First-principles data

Sn3GaMg4Ba2 (P-4m2, tetragonal), neutral Mg vacancy (site 2 of 3), 30-atom supercell, elemental reference states
functional: SOGGA11
remark: doubtful: it includes the strain energy of another functional's geometry
defect formation enthalpy ΔH_f: 2.2 eV

Sc4GeAsTe2 (P2/m), neutral Ge vacancy, 32-atom cell
functional: DFT-r2SCAN
DOS within ~0.4 eV of E_F: 0.425 states/eV per atom

Zr6PtSb2 (P31m), In substituting for Sb, 1 in 12
functional: DFT-PBEsol
DOS within ~0.4 eV of E_F: 0.776 states/eV per atom

CrRbSe2 (R3m, rhombohedral)
functional: PBEsol+DMFT
maximum long-time d-shell magnetic moment in the paramagnetic phase: 3.276 μB
instantaneous d-shell moment (maximum over sites): 3.465 μB

WCoSr2O6 (I4/m, tetragonal), (100) surface plane, 11.0 Å slab
functional: r2SCAN+rVV10
remark: not the ground state
E_vac − E_CBM: 4.3 eV

Mo2TiGe6 (C222, orthorhombic), Si-on-Ge substitution (next to 5 Ge, 2 Mo and 3 Ti), sublattice concentration 1/24
functional: DFT-HSE06
energy of substitution: -0.4 eV

TaPdNiTe3, neutral Ta vacancy in a sheet, 36-atom cell
functional: v2-sregTM
DOS within ~0.4 eV of E_F: 0.578 states/eV per atom

BaMgAg, (001) film, about 9 Å thick (on the ordered crystal's own axes)
functional: DFT-PBEsol
cell parameter a: 4.852 Å
b-axis length: 7.959 Å
average nearest-neighbor distance: 2.972 Å
z_max − z_min of the atomic positions: 8.098 Å

Ta2ScSr3O9 (P-3m1, trigonal), neutral Sr vacancy (site 2 of 2), 30-atom supercell, elemental reference states
functional: BEEF-vdW
remark: doubtful: it includes the strain energy of another functional's geometry
defect formation enthalpy ΔH_f: 1.5 eV

MgNa4Ge2Se6 (C2, monoclinic), Ca-on-Na substitution (site 4 of 4), sublattice concentration 1/8
functional: BLYP
remark: doubtful: it includes the strain energy of another functional's geometry
energy of substitution: -1.2 eV

ZrNi2P2 (I4/mmm)
functional: DFT-PBEsol
DOS within ~0.4 eV of E_F: 0.381 states/eV per atom

CuYSi (P63/mmc, hexagonal)
functional: TASK
DOS within ~0.2 eV of E_F: 0.360 states/eV per atom

V3C (Pmmn, orthorhombic)
functional: TM
DOS within ~0.2 eV of E_F: 0.588 states/eV per atom

Cd2PbSeTe2 (Cm, monoclinic), (010) surface plane, 11.3 Å slab
functional: MGGAC
E_vac − E_VBM: 5.4 eV

Sn3TiS6Se2 (C2, monoclinic), neutral S antisite on the Sn site (next to 4 S and 2 Se), 24-atom supercell, elemental reference states
functional: r2SCAN+rVV10
defect formation enthalpy ΔH_f: 2.4 eV

ZnSiO3 (R3c, rhombohedral)
functional: DFT-r2SCAN
conduction-band effective mass: 0.34 m_e